Simulation summary

| Compound | Case | Method | Remark | Mean optical dielectric constant |
|---|---|---|---|---|
| tetragonal (P42/nmc) Hf0.5Zr0.5O2 with Al on 6.25% of the cation sites and compensating vacancies on 1.56% of the O sites | clamped to the polar phase's (001) plane at -3% biaxial strain, in its own lowest orientation, one quasi-random Hf15Zr15Al2O63 cell | r²SCAN+rVV10 | not checked against measurements; the tetragonal cell is distorted, and is tetragonal only on average | 4.78 |
| ZrO2 in the tetragonal P42/nmc structure with Ba replacing 3.12% of the cations, charge-balanced by vacancies on 1.56% of the O sites | polar-phase (001) in-plane lattice, ε∥ = 0%, this phase in its lowest-energy epitaxial orientation, single quasirandom Zr31BaO63 supercell | DFT-LDA | not checked against measurements | 5.49 |
| Gd/Nb co-doped tetragonal HfO2 (P42/nmc) with 3.12% Gd and 3.12% Nb on the cation sites | unstressed, disorder represented by a single Hf30GdNbO64 quasirandom cell | DFT-LDA | not checked against measurements | 5.26 |
| Hf0.5Zr0.5O2:Ho (Pca2₁, 6.25% cation-site substitution, 1.56% of O sites vacant for charge balance) | unstressed, disorder represented by a single Hf15Zr15Ho2O63 quasirandom cell | HSE06 hybrid DFT | not checked against measurements | 4.49 |
| t-phase (P42/nmc) ZrO2 with Gd and Ga dopants on 3.12% and 3.12% of the cation sites and compensating vacancies on 1.56% of the O sublattice | unstressed, disorder represented by a single Zr30GdGaO63 quasirandom cell | HSE06 hybrid DFT | not checked against measurements | 4.67 |
| cation–anion codoped Pca2₁ ZrO2 (Y on 3.12% of cation sites, F on 1.56% of anion sites) | unstressed, disorder represented by a single Zr31YO63F quasirandom cell | DFT (PBEsol) | not checked against measurements | 5.45 |
| cerium-doped ZrO2, monoclinic P21/c polymorph, 12.5% cation-site doping | unstressed, disorder represented by a single Zr28Ce4O64 quasirandom cell | DFT (PBEsol) | not checked against measurements | 5.56 |
| monoclinic P21/c phase of ZrO2 with 12.5% of its cations replaced by germanium atoms grouped on neighbouring sites | unstrained Zr28Ge4O64 supercell | DFT (PBEsol) | not checked against measurements | 5.25 |